DFT results

InMe3 adsorbed on TiN(111), with a full layer of O in the places of the next N, and H on one O in three, not dissociated, surface concentration 1.08E14 cm-2; rev-vdW-DF2 (remark: an idealized termination); shortest bond from adsorbate In to surface O 2.40 angstrom
InMe3 adsorbed on hydroxylated wurtzite ZnO(0001), with 5.6 bridging OH per nm², not dissociated, surface concentration 0.92E14 cm-2; r2SCAN+rVV10 (remark: the slab has an unscreened polarization field; at best metastable, as a reacted form is lower in r2SCAN+rVV10; a bond of the surface opens); shortest bond from adsorbate In to surface O 2.18 angstrom; largest Δd(In-C) on adsorption 0.067 angstrom
In(acac)3 adsorbed on bare β-Ga2O3(010), coverage 0.49 per nm², intact; r2SCAN+rVV10 (remark: partly dissociated, with a bond stretched by over 18%; the surface is metastable, as it has a lower form); shortest bond from adsorbate In to surface O 2.13 angstrom; shortest bond from adsorbate O to surface Ga 1.90 angstrom; shortest bond from adsorbate C to surface Ga 2.04 angstrom; shortest bond from adsorbate C to surface O 1.46 angstrom; largest Δd(In-O) on adsorption 1.428 angstrom; largest Δd(C-O) on adsorption 0.166 angstrom
InMe3 adsorbed on W(110), with half a layer of O in threefold hollows (2×1), coverage 0.88 per nm², intact; r2SCAN+rVV10 (remark: at best metastable, as a reacted form is lower in r2SCAN+rVV10); shortest bond from adsorbate In to surface O 2.45 angstrom; largest Δd(In-C) on adsorption 0.039 angstrom; largest Δd(C-H) on adsorption 0.020 angstrom
InEt3 adsorbed on hydroxylated α-Al2O3(0001), with 15.3 bridging OH per nm², not dissociated, surface concentration 0.73E14 cm-2; r2SCAN+rVV10; shortest bond from adsorbate In to surface O 2.34 angstrom; largest Δd(In-C) on adsorption 0.038 angstrom